Calculated properties

[OFR2] Nb1 W1 in Cmme: density of states within about 0.2 eV of the Fermi level = 0.655 states/eV per atom, mean Fermi velocity = 5.957 10⁵ m/s
[LDA] Ir1 Mn1 Ni1 Ta1 in Pmmm, on the lattice of VMnIrNi: density of states within about 0.2 eV of the Fermi level = 0.859 states/eV per atom, mean Fermi velocity = 3.206 10⁵ m/s, spin polarisation near the Fermi level = 3.11 %, largest spin moment on one atom = 1.446 μB
[PBEsol] Ag1 Cu1 Ti4 in P4/mmm: density of states within about 0.2 eV of the Fermi level = 0.628 states/eV per atom
[r2SCAN] Al4 Nb1 Ru1 Ti2 in Pmmm: density of states within about 0.2 eV of the Fermi level = 0.663 states/eV per atom
[WC] C1 N4 Ti2 W3 in P3m1: density of states within about 0.2 eV of the Fermi level = 0.402 states/eV per atom
[r2SCAN] Co2 Ga1 Hf1 in P4/mmm, +3% biaxial strain in the (001) plane: density of states within about 0.2 eV of the Fermi level = 0.283 states/eV per atom, mean Fermi velocity = 4.724 10⁵ m/s, spin polarisation near the Fermi level = 85.66 %, largest spin moment on one atom = 0.791 μB, mean in-plane stress, positive in tension = -1.848 GPa
[PBEsol] A15 trivanadium silicide in Pm-3n: density of states within about 0.2 eV of the Fermi level = 1.551 states/eV per atom
[r2SCAN] LaCdSi in I41md: density of states within about 0.2 eV of the Fermi level = 0.561 states/eV per atom
[OFR2] Ga1 Ni1 Pd1 Ti1 in F-43m: density of states within about 0.2 eV of the Fermi level = 0.811 states/eV per atom, mean Fermi velocity = 2.941 10⁵ m/s
[HISS+SOC] rock salt hafnium carbide, +1% biaxial strain in the (111) plane: density of states within about 0.2 eV of the Fermi level = 0.091 states/eV per atom, energy relative to the unstrained cell = 4.506 meV/atom, mean in-plane stress, positive in tension = 5.781 GPa
[r²SCAN+rVV10] C1 Hf2 O1 in P4/mmm: density of states within about 0.2 eV of the Fermi level = 0.317 states/eV per atom, mean Fermi velocity = 8.328 10⁵ m/s
[r²SCAN+SOC] Ni2 Si2 Y1 in I4/mmm, +2% biaxial strain in the (110) plane: density of states within about 0.2 eV of the Fermi level = 0.627 states/eV per atom, energy relative to the unstrained cell = 8.663 meV/atom, mean in-plane stress, positive in tension = 4.521 GPa